DFT results

Compound, Symmetry, Case, Theory, Result
BBiPt3, C2/m, -, r2SCAN, DOS at E_F with SOC 0.42 per eV per atom
Cu6GaSc12, Im-3, -, r2SCAN, σ_abs/V for a small spherical nanoparticle in water at λ = 400–700 nm 24 μm²/μm³; σ_abs/V for a small spherical nanoparticle in water at λ = 700–1350 nm 4.9 μm²/μm³
AgCl8Cu2Ir, P-1, Ir-193 Mossbauer data, r2SCAN, "δ_IS (Ir, rel. to Ir metal) -1.47 mm/s"
KMo3O14P2, P21/m, -, r2SCAN+U, elastic stiffness C11 39.9 GPa; elastic stiffness C12 11.2 GPa; elastic stiffness C13 30.9 GPa; elastic stiffness C22 203 GPa; elastic stiffness C23 21.2 GPa; elastic stiffness C33 144 GPa